Computed values

According to LDA, the (100) face of intermetallic Pd5Cu2 in C2/m, #12 (16.4 Å slab) has a N(E) within ~0.2 eV of E_F of 1.173 states/eV per atom.

At the WC level, Ti2SiGe in C2/m shows a N(E) within ~0.2 eV of E_F of 0.537 states/eV per atom.

According to r2SCAN, the (010) face of WGeSi in Cmcm, #63 (8.1 Å slab) has a N(E) within ~0.2 eV of E_F of 0.542 states/eV per atom.

According to LDA, fluorite-type CoSi2 in Fm-3m, #225 has a N(E) within ~0.2 eV of E_F of 0.343 states/eV per atom and a mean carrier speed at the Fermi energy of 7.531 10⁵ m/s.

At the LDA level, a 2D sheet of Pb2Sn2S3Se3 in C2/m, #12 (thickness 1 layer) shows a N(E) within ~0.2 eV of E_F of 0.583 states/eV per atom.

According to LDA, a (110) film of TaB (about 11 Å thick) has a N(E) within ~0.2 eV of E_F of 0.542 states/eV per atom.

At the PBE level, the (001) face of marcasite CrSb2 (6.3 Å slab) (remark: not the ground state) shows a N(E) within ~0.2 eV of E_F of 0.543 states/eV per atom, a spin polarization near the Fermi level of 7.32 % and a maximum site-projected spin moment of 4.127 μB.

According to PBE, the (11-20) face of Nb4C2PS in P-6m2, #187 (5.0 Å slab) has a N(E) within ~0.2 eV of E_F of 0.541 states/eV per atom.

According to PBEsol, the (110) face of intermetallic ScZrGa2 in Pmmm, #47 (7.2 Å slab) has a N(E) within ~0.2 eV of E_F of 0.798 states/eV per atom.

According to PBE, orthorhombic Ti3Sn has a N(E) within ~0.2 eV of E_F of 0.989 states/eV per atom.

At the RPBE+D3 level, the (111) surface of LiAu3 in Pm-3m (4.6 Å film) (remark: doubtful) shows a N(E) within ~0.2 eV of E_F of 0.195 states/eV per atom.

At the AM05 level, the (001) face of potassium nickel sulfide (KNiS2) in C2/c, #15 (10.2 Å slab) shows a N(E) within ~0.2 eV of E_F of 0.788 states/eV per atom.

According to PBE, the (001) surface of VSi2 in Fddd (12.5 Å film) has a N(E) within ~0.2 eV of E_F of 0.725 states/eV per atom.

According to LDA (VWN), a 2D sheet of ZrSnS2Se2 in P2/m, #10 (thickness 1 layer) (remark: doubtful) has a N(E) within ~0.2 eV of E_F of 0.169 states/eV per atom.

At the r2SCAN level, the (0001) surface of hcp Ge in P63/mmc (7.5 Å film) (remark: doubtful) shows a N(E) within ~0.2 eV of E_F of 0.614 states/eV per atom.

At the WC level, tungsten molybdenum silicide (W2MoSi6) in C2/m, #12 shows a N(E) within ~0.2 eV of E_F of 0.085 states/eV per atom.

At the PBEsol level, the (110) face of L21 NbRu2Al (8.7 Å slab) shows a N(E) within ~0.2 eV of E_F of 0.593 states/eV per atom.

At the PBE level, the (010) face of intermetallic CoAl6 in Immm, #71 (3.8 Å slab) shows a N(E) within ~0.2 eV of E_F of 0.491 states/eV per atom.

According to r2SCAN, the (11-20) surface of Ag2Al5 in R-3m (5.7 Å film) (remark: doubtful: the cells may differ in a second way, such as a distortion that only some of them made, so their differences needn't come from the stated change) has a N(E) within ~0.2 eV of E_F of 0.382 states/eV per atom.

At the PBE level, the (001) surface of Zn in Fm-3m (9.6 Å film) (remark: doubtful: the k-mesh, or the interpolation on it, may be too coarse) shows a N(E) within ~0.2 eV of E_F of 0.372 states/eV per atom.

At the vdW-DF level, ordered Ta0.5Nb0.5Al3 in C2/m, #12 shows a N(E) within ~0.2 eV of E_F of 0.133 states/eV per atom.

At the PBE+D3(BJ) level, a 2D sheet of HfVSe2Te2 in Pm, #6 (thickness 1 layer) shows a N(E) within ~0.2 eV of E_F of 0.490 states/eV per atom, a spin polarization near the Fermi level of 63.88 % and a maximum site-projected spin moment of 1.458 μB.

According to RPBE, a slab cut parallel to the (311) plane of Al (~11 Å thick, outermost Al replaced by In) (remark: doubtful) has a N(E) within ~0.2 eV of E_F of 0.343 states/eV per atom.

According to WC, the (10-10) face of intermetallic AuCdSn2 in P-3m1, #164 (15.6 Å slab) has a N(E) within ~0.2 eV of E_F of 0.377 states/eV per atom.